Simulation summary

Formula	Symmetry	Theory	Reflectance (450 nm) [%]	Reflectance (550 nm) [%]	Reflectance (633 nm) [%]	Reflectance (650 nm) [%]
Sr2IrPt3Sb4	P-4m2, #115	r2SCAN	36	47	51	53
Sr2LaN2	R-3m, #166	r²SCAN+rVV10	25	24	24	24